- reaction 4/3 RuOF4(g) + 2/3 Si2H6(g) → Ru(s) + 1/3 RuO4(g) + 4/3 SiF4(g) + 2 H2(g): CCSD(T) with measured sublimation enthalpies reaction enthalpy at 298 K -13.42 eV
- clean TiN(100), reaction [C2H6N]* + Mo(PhEt)2 → [C2H6N]Mo(PhEt)* + PhEt (Mo(PhEt)2 = bis(ethylbenzene)molybdenum) at a full inhibitor layer of bis(dimethylamino)dimethylsilane (bound by SiMe2(NMe2)2 → SiC4H12N* + C2H6N*; 1.1 per nm²), 1.78 nm² cell: rev-vdW-DF2//r²SCAN+rVV10 (remark: not checked against measurements; a structure isn't fully relaxed; from a constrained structure, not a true saddle; the true top may be higher) transition-state energy (relative to the separated reactants) 1.49 eV